Computed values

Crystal & System & Method & Remark & Result \\
\hline
Si0.5Ge0.5(100) with Si-OH and Ge-H on every dimer, zigzagging between the two sides of the row & reaction Ge-H* + MoO2Cl2 → Ge-MoO2Cl* + HCl, 1.22 nm² supercell & HSE06-D3(BJ)//r²SCAN+rVV10 & not checked against measurements; one random arrangement of the alloy; other bonds change too & energy change of reaction from isolated reactants to adsorbed products -0.49 eV; energy of the separated products relative to the separated reactants 0.07 eV; energy of desorption of the volatile product 0.56 eV \\
amorphous SiO2 with 4.1 OH per nm² & reaction C10H23Si* + H2 → C10H24Si + H* at a full inhibitor layer of (dimethylamino)dimethyl(octyl)silane (bound by SiMe2(nOct)(NMe2) + H* → SiC10H23* + C2H7N; 2.8 per nm²), 1.45 nm² cell & rev-vdW-DF2//r²SCAN+rVV10 & r2SCAN+rVV10 missed its lab check on layers' densities and losses; crowded by its periodic images; one patch of a glass that a learned potential made; the reference surface relaxed to a lower form; the slab has a lower form & activation barrier from the adsorbed state 2.36 eV; TS energy relative to separated reactants 2.35 eV \\
clean (100)-oriented TiN surface & reaction [C8H17S]* + MoO2Cl2 → Cl* + [C8H17S]MoO2Cl* at a full inhibitor layer of 1-octanethiol (bound by OctSH → C8H17S* + ½ H2; 5.6 per nm²), less one molecule per cell,, 1.78 nm² supercell & rev-vdW-DF2//r²SCAN+rVV10 & not checked against measurements; in the adsorbed product the ligand only bridges to the surface; other bonds change too; the reference layer relaxed to a lower form & energy change of reaction from isolated reactants to adsorbed products -2.11 eV \\
bare Rh(111) & HfCl4 adsorbed on a full inhibitor layer of (dimethylamino)trimethylsilane (bound by SiMe3(NMe2) → SiC5H14N* + ½ H2; 2.0 per nm²), less one molecule per cell,, 0.99 nm² cell & r²SCAN+rVV10 & not checked against measurements; r2SCAN+rVV10's magnetism here may be an artefact & energy change on adsorption of the intact molecule (negative if bound) -2.47 eV \\
a-HfO2 with a surface OH coverage of 6.7 per nm² & reaction O-H* + GeCl4 → O-GeCl3* + HCl, surface cell area 1.19 nm², p = 10 Pa & transition-state theory on optB88-vdW//r²SCAN+rVV10 & not checked against measurements; one patch of a glass that a learned potential made & Ea for desorption of the gaseous product (Arrhenius, 250 °C) 0.30 eV; log10 of the first-order rate constant for desorption of the gaseous product in s⁻¹ at 250 °C 11.7 \\
clean molybdenum (110) surface & reaction Ru(acac)2(CO)2 → C12H13O6Ru* + H* (by C-H scission; Ru(acac)2(CO)2 = bis(acetylacetonato)dicarbonylruthenium), surface cell area 1.54 nm², p = 10 Pa & transition-state theory on rev-vdW-DF2//r²SCAN+rVV10 & this method missed its lab check on sticking probabilities; a lower path may exist; the adsorbed molecule has a nearly broken bond; with estimated vibrations & kB T² d ln k/dT for the reaction from the adsorbed state at 250 °C 0.45 eV; log10[k(250 °C)/s⁻¹] for the adsorbed precursor state reacting 7.6 \\
clean tungsten (110) surface & reaction C5H14NSi* → CH2* + C4H12NSi* at a full inhibitor layer of (dimethylamino)trimethylsilane (bound by SiMe3(NMe2) → SiC5H14N* + ½ H2; 2.0 per nm²), 1.48 nm² supercell & RPBE//r²SCAN+rVV10 & r2SCAN+rVV10 missed its lab check on layers' densities and losses & activation barrier 0.28 eV \\
clean copper (111) surface & reaction Hf(MeCp)2Me2 → Hf(MeCp)2Me* + Me* (Hf(MeCp)2Me2 = dimethylbis(methylcyclopentadienyl)hafnium) at a full inhibitor layer of aniline (bound by aniline → C6H6N* + ½ H2; 5.4 per nm²), 1.48 nm² supercell & optB88-vdW//r²SCAN+rVV10 & not checked against measurements; a surface atom is drawn up, over an unknown barrier & energy change of reaction from isolated reactants to adsorbed products 1.49 eV \\
hydroxylated m-ZrO2(-111) with 4.5 × 10¹⁴ bridging OH/cm² & reaction Zr(NMe2)4 → Zr(NMe2)4* (between the inhibitors; Zr(NMe2)4 = tetrakis(dimethylamido)zirconium) at a full inhibitor layer of butanethiol (bound by BuSH + OH* → C4H9S* + H2O; 3.0 per nm²), less one molecule per cell,, 1.33 nm² supercell & rev-vdW-DF2//r²SCAN+rVV10 & not checked against measurements; a lower path may exist; the top may be a constrained point on the way into the layer & TS energy relative to separated reactants -0.56 eV; activation barrier from the adsorbed state 0.60 eV \\
clean ruthenium (0001) surface & H2 adsorbed on a full inhibitor layer of diethyl sulfide (bound by Et2S → C2H5S* + C2H5*; 2.5 per nm²), 1.57 nm² supercell & RPBE//r²SCAN+rVV10 & r2SCAN+rVV10 missed its lab check on layers' densities and losses; a bond of the adsorbed molecule is much longer than in the gas; the reference surface relaxed to a lower form & energy change on adsorption of the intact molecule (negative if bound) 0.01 eV \\
model of the native oxide film on cobalt, wurtzite CoO(0001) with bridging OH at a surface density of 5.7 nm⁻² & reaction Ru(PhEt)(Et-chd) → Ru(PhEt)* + Et-chd (Ru(PhEt)(Et-chd) = (1-ethyl-1,4-cyclohexadiene)(ethylbenzene)ruthenium), surface cell area 1.40 nm², p = 10 Pa & transition-state theory on optB88-vdW//r²SCAN+rVV10 & r2SCAN+rVV10 missed its lab check on sticking probabilities; a lower path may exist; crowded by its periodic images; this method nearly closes the oxide's gap & kB T² d ln k/dT for the reaction from the adsorbed state at 250 °C 1.07 eV; log10[k(250 °C)/s⁻¹] for the adsorbed precursor state reacting 3.4 \\
Si(100)-(2×1), with one H on each dimer atom, carrying the product of Si-H* + Ru(EtCp)(dmpd) → Si-Ru(EtCp)* + Hdmpd & reaction Ru(EtCp)* + H2 → RuH* + EtCpH, 1.18 nm² supercell & r²SCAN+rVV10 & other bonds change too; the reference surface relaxed to a lower form & bond distance of the new Ru-H bond in the final state 1.56 Å \\
β-Si3N4(0001) with 6.0 OH and 6.0 NH per nm², carrying the product of O-H* + MoCp2H2 → O-MoH(C5H5)2* + H2 & reaction MoH(C5H5)2* + H2 → MoH2(C5H5)2* + H* (with that H on an atom that held the fragment, and then MoC10H12 leaves to the gas), 1.50 nm² supercell & r²SCAN+rVV10 & the slab has a lower form & Bader atomic charge of the O atom taking part in the reaction, at the transition state -1.56 e; Bader atomic charge of the Mo atom taking part in the reaction, at the transition state 1.47 e \\
model native oxide of W: a-WO3, 4.1 OH nm⁻² & reaction C2H5O* + H2O → EtOH + OH* at a full inhibitor layer of ethanol (bound by EtOH + OH* → C2H5O* + H2O; 3.4 per nm²), 1.46 nm² supercell & rev-vdW-DF2//r²SCAN+rVV10 & r2SCAN+rVV10 missed its lab check on layers' densities and losses; one patch of a glass that a learned potential made & energy change of reaction from isolated reactants to adsorbed products 0.29 eV; energy of the separated products relative to the separated reactants 0.34 eV; overall reaction energy, separated reactants to separated products (annealed surface) 0.11 eV; energy of desorption of the volatile product 0.05 eV \\
H-terminated Ge(100)-(2×1), one H per surface dimer atom & reaction Ge-H* + B2H6 → Ge-B2H5* + H2, surface cell area 1.28 nm², p = 10 Pa & transition-state theory on optB88-vdW//r²SCAN+rVV10 & r2SCAN+rVV10 missed its lab check on sticking probabilities; a higher saddle may lie on the way; other bonds change too; the saddle may be that of another motion & kB T² d ln k/dT for the reaction from the adsorbed state at 250 °C 1.29 eV; log10[k(250 °C)/s⁻¹] for the adsorbed precursor state reacting -0.7; log10 of the reverse rate constant in s⁻¹ at 250 °C -2.4; base-10 logarithm of the reactive sticking coefficient, 250 °C -13.4 \\
disordered RuO2 layer on Ru(0001), with 3.8 OH per nm² (a model of ruthenium's native oxide) & H2 adsorbed on a full inhibitor layer of bis(dimethylamino)dimethylsilane (bound by SiMe2(NMe2)2 + H* → SiC4H12N* + C2H7N; 1.9 per nm²), 1.57 nm² supercell & r²SCAN+rVV10 & this method missed its lab check on layers' densities and losses; one patch of a glass that a learned potential made; the reference surface relaxed to a lower form & energy change on adsorption of the intact molecule (negative if bound) -0.06 eV \\